First-principles data

formula & symmetry & system & functional & result & observed \\
\hline
W$_2$IrPt & P4/mmm & - & PET-OMat-S (machine-learned potential) & isotropic shear modulus μ (Hill approximation) 161.1 GPa; Young's modulus E in the Hill approximation 409.6 GPa; ΔE relative to Pmm2 32.73 meV per atom; ν (Hill average) 0.271; isotropic aggregate V$_P$ 5.019 km s⁻¹; S-wave velocity of the polycrystalline material 2.812 km s⁻¹ & - \\
Fe & Fm-3m & at 2.5 GPa & PET-OMAD-S (machine-learned potential) & isotropic shear modulus μ (Hill approximation) 204.0 GPa; Young's modulus E in the Hill approximation 503.3 GPa; elastic modulus C$_{11}$ 513.3 GPa; elastic modulus C$_{12}$ 215.2 GPa; elastic modulus C$_{44}$ 251.8 GPa; ν (Hill average) 0.233 & Fe (Im-3m) at ambient pressure: Young's modulus = 211.4 GPa (293 K, soft); Fe (alpha, bcc, Im-3m) at ambient pressure: shear modulus = 80.26 GPa; Fe (bcc, Im-3m) at ambient pressure: Poisson's ratio = 0.3 \\
HgZnSeTe & P3m1 & - & PET-OMat-S (machine-learned potential) & isotropic shear modulus μ (Hill approximation) 13.37 GPa; Young's modulus E in the Hill approximation 36.14 GPa; elastic modulus C$_{11}$ 58.21 GPa; elastic modulus C$_{12}$ 31.45 GPa; elastic modulus C$_{13}$ 27.34 GPa; elastic modulus C$_{33}$ 77.00 GPa & - \\
ScInPbCl$_6$ & P312 & - & DFT-PBEsol & isotropic shear modulus μ (Hill approximation) 5.06 GPa; Young's modulus E in the Hill approximation 13.82 GPa; elastic modulus C$_{11}$ 33.75 GPa; elastic modulus C$_{12}$ 24.95 GPa; elastic modulus C$_{13}$ 12.21 GPa & - \\